Task: estimate the r2SCAN+rVV10 result for a neutral Te atom on Si's site in Si(001)-2x1:Cl (2.36 nm² cell).
Answer: mean length of the Te atom's bonds to the host (in the top atomic layer, without that site's Cl) 2.64 Å